DFT results

With a mean-field microkinetic model on rev-vdW-DF2 (worse than guessing on published processes), we obtain for thermal (plasma-free) ALD of Mo on Mo(110), Mo(C₆H₆)₂ + N₂H₄ chemistry (doses: 10 Pa for 2 s then 100 Pa for 10 s, with 5 s purges) (remark: this model missed its lab check; the model has no sink for the precursor's carbon, so any that stays limits growth; saturation is unsure, as dense layers rebuild the surface; no growth of Mo, with solid MoC favoured; that may be false, as this functional puts deposition too far uphill; the precursor alone deposits more if its residues can form a compound) a net per-cycle Mo growth at 400 °C of 0.11 atoms/nm².